m-HfO2, copper incorporated on the hafnium sublattice, net spin moment: 1 μB for charge 0, 2 μB for charge -1, metastable defect configuration for charge -1 by HISS + one-dimensional multiphonon theory with HSE06 coupling (remark: the same atoms are lower as another defect; the host also self-traps holes; near or past the s-wave limit, so it only shows fast capture; such values missed their lab check badly, and real capture can be far faster) -> direct multiphonon hole capture cross-section at 300 K, charge state -1 1.2e-14 cm²